Calculated properties

transition-state theory on r2SCAN+rVV10 gives the reaction [C4H9S]* + HfCp(OMe)3 → OMe* + [C4H9S]Hf(C5H5)(OMe)2 (HfCp(OMe)3 = (cyclopentadienyl)trimethoxohafnium) at a full inhibitor layer of butanethiol (bound by BuSH + OH* → C4H9S* + H2O; 3.3 per nm²), less one molecule per cell, on amorphous HfO2 with 6.7 OH per nm² (1.19 nm² cell, gas at 10 Pa) (remark: not checked against measurements; no saddle was found; one patch of a glass that a learned potential made; the products lie above the transition state; with estimated vibrations) a log10 of the net rate per site in s⁻¹, ignoring competing reactions (150 °C) of -10.9, a log10 of the net rate per site in s⁻¹, ignoring competing reactions (250 °C) of -7.4 and a log10 of the net rate per site in s⁻¹, ignoring competing reactions (350 °C) of -5.6.
transition-state theory on r2SCAN+rVV10 gives the reaction [C4H10O3Si]H* + HfCp(NMe2)3 → [C4H10O3Si]Hf(C5H5)(NMe2)2* + HNMe2 (HfCp(NMe2)3 = (cyclopentadienyl)tris(dimethylamido)hafnium) at a full inhibitor layer of butyltrihydroxysilane (bound by Si(nBu)(OH)3 → SiC4H11O3* + ½ H2; 5.4 per nm²), less one molecule per cell, on clean (110) surface of tungsten (at a gas pressure of 10 Pa, in a 1.48 nm² simulation cell) (remark: not checked against measurements; a product has no bond to the surface, and might desorb; an unconfirmed saddle; the reference layer relaxed to a lower form; the separated products may be too high; with estimated vibrations) a log10 of the net rate per site in s⁻¹, ignoring competing reactions (150 °C) of -17.9, a log10 of the net rate per site in s⁻¹, ignoring competing reactions (250 °C) of -15.8 and a log10 of the net rate per site in s⁻¹, ignoring competing reactions (350 °C) of -14.4.
transition-state theory on r2SCAN+rVV10 predicts that the reaction Mo(CO)6 → Mo(CO)5* + CO on α-cristobalite SiO2(101) with 4.9 OCH3 per nm² (1.63 nm² cell, gas at 10 Pa) (remark: this method missed its lab check on sticking probabilities; a lower, reacted state exists) has a log10 of the net rate per site in s⁻¹, ignoring competing reactions (150 °C) of -10.8, a log10 of the net rate per site in s⁻¹, ignoring competing reactions (250 °C) of -8.8, a log10 of the net rate per site in s⁻¹, ignoring competing reactions (350 °C) of -7.4 and a log10 of the net rate per site in s⁻¹, ignoring competing reactions (450 °C) of -6.4.